Simulation summary

cubic TaN(100) on an orthorhombic MgB$_{7}$(010) substrate by r2SCAN+rVV10 → shortest interfacial contact distance 1.97 Å, interface dipole Δ -0.73 eV
Ag(001)/Si-terminated Mo$_{5}$Si$_{3}$(110) (W5Si3 type) by r2SCAN+rVV10 → work of separation 2.07 J m-2, W$_{adh}$ (upper limit 2 × metal surface energy) 2.07 J m-2, Young–Dupré contact angle 53 deg, metal–substrate distance 1.79 Å
monolayer WS2 on WSi2(110) by r2SCAN+rVV10 → energy per unit area to separate the interface into unrelaxed slabs 0.618 J m-2, interlayer spacing at the contact 2.859 Å, work function Φ of the contact 4.336 eV, change in E$_{vac}$ after adding the 2D layer 0.028 eV
Pm-3m ScAl3(110) on I-42d AgAlTe2(101) by r2SCAN+rVV10 → shortest interfacial contact distance 2.55 Å, interface dipole Δ -0.87 eV
tetragonal SnO(001) on a cubic K$_{2}$O(111) substrate by r2SCAN+rVV10 → work of separation 0.24 J m-2, shortest interfacial contact distance 3.81 Å, interface dipole Δ 1.83 eV
P63/mmc Lu(10-10) on Pmn21 Ag3PS4(110) by r2SCAN+rVV10 with HSE06 band edges (remark: this method failed a lab check: a barrier's change between two metals on one substrate) → n-type Schottky barrier 1.04 eV, p-type Schottky barrier 1.26 eV
CuAu(101) on LaScO3(001) (orthorhombic perovskite structure) by r2SCAN+rVV10 with HSE06 band edges → n-type Schottky barrier 2.66 eV
CdS$_{1-x}$Te$_{x}$ (x = 0.3125)/Al$_{x}$Ga$_{1-x}$Sb (x = 0.375) heterostructure on GaSb(110) by HSE06 with spin–orbit coupling (remark: this method failed a lab check: barrier for electrons) → conduction band offset E$_{c}$(Al$_{0.375}$Ga$_{0.625}$Sb) − E$_{c}$(CdS$_{0.6875}$Te$_{0.3125}$) 0.935 eV
tetragonal CdZnTe$_{2}$(100) [zincblende (110)]/tetragonal HgCdTe$_{2}$(112) [zincblende (110)] junction, lattice match 4 by r2SCAN+rVV10 with HSE06 band edges (remark: not checked against measurements) → valence band offset E$_{v}$(CdZnTe$_{2}$) − E$_{v}$(HgCdTe$_{2}$) -0.13 eV, conduction band offset E$_{c}$(CdZnTe$_{2}$) − E$_{c}$(HgCdTe$_{2}$) 0.96 eV
orthorhombic BaPd(010) on a cubic ZnSe(100) substrate by r2SCAN+rVV10 (remark: this method failed a lab check: work of separation) → work of separation 1.27 J m-2
NbGa$_{3}$ on a Si(001) substrate by DFT (r2SCAN) → interfacial energy 0.94 J m-2
In$_{x}$Al$_{1-x}$As (x = 0.125)/In$_{x}$Ga$_{1-x}$As (x = 0.0625) heterostructure on In$_{0.125}$Al$_{0.875}$As(110) by HSE06 with spin–orbit coupling → conduction band offset E$_{c}$(In$_{0.0625}$Ga$_{0.9375}$As) − E$_{c}$(In$_{0.125}$Al$_{0.875}$As) -0.401 eV, valence band offset E$_{v}$(In$_{0.125}$Al$_{0.875}$As) − E$_{v}$(In$_{0.0625}$Ga$_{0.9375}$As) -0.494 eV, computed band gap E$_{g}$ of In$_{0.125}$Al$_{0.875}$As 1.951 eV, computed band gap E$_{g}$ of In$_{0.0625}$Ga$_{0.9375}$As 1.055 eV
crystalline HfNb/a-HfO$_{2}$ interface by DFT (r2SCAN) (remark: a learned potential made the glass; this method failed its lab check) → effective gate work function φ$_{m}$,eff 3.718 eV
a-Ga$_{0.9}$Be$_{0.1}$O$_{1.45}$/GaN insulator-semiconductor interface by r2SCAN with hybrid band edges (remark: a learned potential made the glass) → hole injection barrier 1.019 eV
1L-MoSe$_{2}$/1L-HfNBr by r2SCAN+rVV10 with HSE06 band edges → conduction band offset E$_{c}$(MoSe$_{2}$) − E$_{c}$(HfNBr) 0.205 eV
cubic TiIr$_{3}$(110) on a cubic BAs(110) substrate by r2SCAN+rVV10 (remark: this method failed a lab check: work of separation) → work of separation 4.03 J m-2